DFT results

When CuZn3O4 (space group Pm) is calculated with DFT (PBE), the avg. NN distance at the Cu site (4 neighbors) is 2.001 Å.
When HgCu4S3Se2 (space group No. 8) is calculated with DFT (PBEsol), the avg. NN distance at the Cu site (4 neighbors) is 2.275 Å.
When MgCuGe2O4 (space group No. 6) is calculated with DFT (PBE), the avg. NN distance at the Cu site (4 neighbors) is 2.040 Å.